First-principles data

Within harmonic transition-state theory on RPBE//rev-vdW-DF2, Mo–Cl bond scission in surface-bound Mo((CH3)3CN)2Cl2, yielding Mo((CH3)3CN)2Cl* and Cl*, on a (110) molybdenum surface with 14.3 coadsorbed Al atoms per nm² (supercell area of 1.75 nm²) (remark: an adsorbed state may be short-lived; it may split as it lands; may be too fast, as any rise to the separated fragments isn't counted) is found to have a log10(kf/s⁻¹) at 200 °C of 13.0, a log10(kf/s⁻¹) at 300 °C of 13.1 and a log10(kf/s⁻¹) at 400 °C of 13.1.